Calculated properties

La3Ag2Al4, (001) film, about 8 Å thick (on the ordered crystal's own axes), with Zn for the outermost Al; HSE12s; computed band gap: 0.00 eV
HfTiSb (space group P4/nmm), Sn atom occupying a Sb lattice site, site fraction 1/8; r2SCAN; lattice constant a: 3.916 Å; lattice constant c: 7.867 Å; mean distance from the doped site to its 9 nearest neighbours: 2.870 Å; change in volume per atom: 0.183 %